## Zr₁₅SbO₃₂ [P1]
PBE0 results
V/N: 12 Å^3/atom